Formula & Symmetry & System & Theory & Remark & Result \\
\hline
a-In-Zn-O (cation ratio In:Zn = 1:1) & - & Zn atom (bonded to 4 O; 3.38 Å from the defect) at an O vacancy holding one H (charge +1; as H on metal; the missing O was bonded to 1 In and 3 Zn; nearest metals Zn at 1.9 Å, In at 1.9 Å, Zn at 2.1 Å, Zn at 2.6 Å and Zn at 3.3 Å) & r2SCAN & such values missed their lab check; a learned potential made the glass & nuclear quadrupole coupling constant C_Q of ⁶⁷Zn -9.6 MHz; asymmetry parameter of the nuclear quadrupole interaction 0.07 \\
amorphous indium gallium zinc oxide with an atomic ratio of In:Ga:Zn = 1:1:2 & - & Zn atom (bonded to 5 O; 2.83 Å from the defect) at interstitial H (charge +1; as a hydroxyl; nearest metals In at 2.5 Å, In at 2.6 Å, Zn at 2.7 Å, In at 2.8 Å and Zn at 2.8 Å) & HSE06 on r2SCAN geometries & such values missed their lab check; a learned potential made the glass & nuclear quadrupole coupling constant C_Q of ⁶⁷Zn 31.7 MHz \\
the gas-phase reaction ZrCl2(NMe2)2 → ZrCl(NMe2)2 + Cl & - & - & CCSD(T)//PBE0-D3(BJ) & not checked against measurements & bond strength as the dissociation enthalpy at T = 298 K 500.7 kJ mol⁻¹ \\
Y–Ce co-doped polar o-phase ZrO$_{2}$ (Pca2_1) with Y on 12.5% and Ce on 6.25% of cation sites, compensated by vacancies on 3.12% of O sites & - & fully relaxed (zero stress), one Zr$_{26}$Y$_{4}$Ce$_{2}$O$_{62}$ SQS realization, single ferroelectric domain, Voigt axes 1 ∥ long lattice vector and 3 ∥ P counted from fluorite & r2SCAN & not checked against measurements; the polar phase is strongly distorted & elastic stiffness coefficient c11 (Voigt notation) 317 GPa; elastic stiffness coefficient c22 (Voigt notation) 378 GPa; elastic stiffness coefficient c33 (Voigt notation) 368 GPa; elastic stiffness coefficient c23 (Voigt notation) 123 GPa; elastic stiffness coefficient c13 (Voigt notation) 95 GPa; elastic stiffness coefficient c12 (Voigt notation) 117 GPa \\
a-In-Zn-O (cation ratio In:Zn = 1:2) & - & O atom (bonded to 2 In and 2 Zn; 2.70 Å from the defect) at an O vacancy holding two H (charge 0; as two H on metals; the missing O was bonded to 2 In and 2 Zn; nearest metals Zn at 1.9 Å, In at 2.1 Å, In at 2.2 Å, Zn at 3.0 Å and Zn at 3.3 Å) & r2SCAN & such values missed their lab check; a learned potential made the glass & C_Q (e²qQ/h) of ¹⁷O 2.48 MHz; asymmetry parameter of the nuclear quadrupole interaction 0.32 \\
elementary step CF$_{2}$O* + * → CF$_{2}$* + O* on Cu(111) & - & - & RPBE//rev-vdW-DF2 & not checked against measurements & reaction energy E$_{rxn}$, non-interacting separate adsorbates 1.87 eV \\
rutile SnO2 & P42/mnm & vacancy of Sn, charge -1, spin 1/2, about C1 symmetry, nucleus: Sn with 6 O at 2.00 to 2.26 Å, 3.07 Å from the atom with the most spin & r2SCAN on HSE06 geometries & the state is in doubt; the isotropic part lacks core polarization & ¹¹⁹Sn isotropic hyperfine parameter 71.0 MHz; axial hyperfine parameter b(¹¹⁹Sn) in A∥ = a + 2b -1.83 MHz \\
gas-phase reaction WCl(NH2)5 → W(NH2)5 + Cl & - & - & ωB97M(2)//PBE0-D3(BJ) & - & bond strength as the dissociation enthalpy at T = 298 K 274.9 kJ mol⁻¹ \\
amorphous HfO$_{2}$ (6.7 OH nm⁻²) with co-adsorbed MoOCl$_{3}$ and Cl from MoOCl$_{4}$ dissociation & - & reaction MoOCl3* + H2 → MoHOCl2* + HCl, supercell area 1.19 nm², p$_{gas}$ = 10 Pa & transition-state theory on r2SCAN+rVV10 & not checked against measurements; a lower path may exist; one patch of a glass that a learned potential made; other bonds change too; the precursor's own reaction is doubtful; the reference surface relaxed to a lower form & log₁₀ of the net reaction rate per surface site (s⁻¹) at 150 °C, side reactions ignored -12.0; log₁₀ of the net reaction rate per surface site (s⁻¹) at 250 °C, side reactions ignored -9.3; log₁₀ of the net reaction rate per surface site (s⁻¹) at 350 °C, side reactions ignored -7.4; log₁₀ of the net reaction rate per surface site (s⁻¹) at 450 °C, side reactions ignored -6.0 \\
HCl-covered Ge(100), 4.7 molecules/nm² adsorbed on the clean p(2×2) buckled-dimer reconstruction & - & removal of one surface atom as GeCl4(g), surface area of 1.28 nm² per cell & rev-vdW-DF2//r2SCAN+rVV10 & not checked against measurements; a rebuilt layer, which a real surface needn't reach; an upper bound & E$_{rem}$, lowest value among the sites found, any ligands sourced from the surface 3.04 eV \\
single gas-phase pair of neutral Kr and Te atoms & - & lowest-energy state found, with respect to the isolated atoms & scalar-relativistic PBE0 & not checked against measurements & pair potential V(r) at r = 1.3 Å 75.09 eV; pair potential V(r) at r = 1.4 Å 51.83 eV; pair potential V(r) at r = 1.5 Å 35.64 eV; pair potential V(r) at r = 1.6 Å 24.41 eV; pair potential V(r) at r = 1.8 Å 11.37 eV; pair potential V(r) at r = 2 Å 5.315 eV \\
transition state of the gas-phase reaction HfCp2Cl2 + SiH3OH → Hf(OSiH3)Cp2Cl + HCl & - & singlet path; second reactant: a molecular model of a lone silanol, in its smallest model; surface modeled: silica & ωB97X-D3(BJ) & - & H-Cl distance (forming bond) 1.63 Å; Mayer bond order (MBO) of the H–Cl bond being formed 0.45 \\
CH$_{3}$N(CH$_{2}$)CH$_{2}$CHN(C)CH$_{3}$(ads) → CH$_{3}$N(C)CHCH$_{2}$N(CH$_{2}$)CH$_{2}$(ads) + H(ads) on CoAl(110) with mixed Al/Co termination & - & - & optB88-vdW//rev-vdW-DF2 & not checked against measurements & reaction energy E$_{rxn}$, non-interacting separate adsorbates -0.15 eV \\
t-ZrO$_{2}$ & - & Pt$_\text{Zr}$ & r2SCAN with HSE06 band edges & - & zero-phonon line for hole capture in charge state -4 3.70 eV; reorganization energy for hole capture by the q = -4 defect 1.64 eV; average phonon energy for hole capture in charge state -4 33 meV; classical activation energy for non-radiative capture of a hole by the defect with charge -4 0.64 eV; FWHM at 300 K of the luminescence from hole capture by a centre of charge -4 0.73 eV \\
low quartz (SiO$_{2}$) & - & Ge$_\text{Si}$–V$_\text{O}$ pair, charge +1, spin 1/2, about C1 symmetry, nucleus: O with 1 Si at 1.61 Å and 1 Ge at 1.75 Å, 1.75 Å from the atom with the most spin, the 3rd highest in isotropic coupling's size of 3 such & HSE06 & this charge is never the stable one & p-projected spin magnetization within the atom's PAW sphere 0.103 electrons \\
wurtzite GaN & - & P$_\text{Ga}$, chemical potentials referenced to the elemental phases & HSE06 & not checked against measurements & formation energy ΔE$_{f}$ with the Fermi level at the center of the bandgap 0.14 eV; energetically most favorable charge state, Fermi level halfway between VBM and CBM 2 e; defect formation energy ΔH$_{D}$,q (q = +2, E$_{F}$ = E$_{V}$) -3.08 eV \\